{"formula": "tetragonal Ca2Ni3CuGa4", "sg": "P-4m2, no. 115", "case": "neutral vacancy on the Ni sublattice (5-fold site), vs. pure elements, 30 atoms/cell", "xc": "r²SCAN", "formation energy [eV]": 0.76}
{"formula": "monoclinic HfTiPt2Se8", "sg": "C2, no. 5", "case": "neutral antisite Hf on the Pt sublattice (site 2 of 2), vs. pure elements, 36 atoms/cell", "xc": "r2SCAN+D3(BJ)", "formation energy [eV]": -3.34}
{"formula": "rhombohedral Ti3TaWC5", "sg": "R3m, no. 160", "case": "neutral vacancy on the Ta sublattice, vs. pure elements, 40 atoms/cell", "xc": "r²SCAN", "remark": "doubtful: the cell's symmetry or starting geometry may have kept it from a lower structure", "formation energy [eV]": 6.41}
{"formula": "monoclinic Ag4CuAl3", "sg": "P2/m, no. 10", "case": "neutral vacancy on the Al sublattice (next to 8 Ag and 4 Al), vs. pure elements, 32 atoms/cell", "xc": "GGA-PBEsol", "formation energy [eV]": 0.55}
{"formula": "monoclinic Li2CaThTe4", "sg": "P2/m, no. 10", "case": "neutral Cu interstitial defect, vs. pure elements, 32 atoms/cell", "xc": "HSE", "remark": "doubtful: it includes the strain energy of another functional's geometry", "formation energy [eV]": 0.71}
{"formula": "tetragonal BaAuIn3", "sg": "I4mm, no. 107", "case": "neutral antisite Au on the In sublattice (5-fold site), vs. pure elements, 25 atoms/cell", "xc": "HSE", "remark": "doubtful: it includes the strain energy of another functional's geometry", "formation energy [eV]": -0.06}
{"formula": "Ca4HfNb3N8", "sg": "R-3m", "case": "neutral Nb vacancy, 32-atom cell, from the pure elements", "xc": "r2SCAN+SOC", "remark": "doubtful: it includes the strain energy of another functional's geometry", "formation energy [eV]": 5.85}
{"formula": "cubic Hf3AuN", "sg": "Pm-3m, no. 221", "case": "neutral antisite Au on the Hf sublattice, vs. pure elements, 40 atoms/cell", "xc": "r2SCAN+D3(BJ)-ATM", "formation energy [eV]": 2.56}